DFT results

According to r2SCAN, SiGe (space group Ama2) (-0.8% uniaxial strain along [100]) has a maximum distance from Si to its first-shell neighbors of 2.419 Å and an average lateral strain of 0.144 %.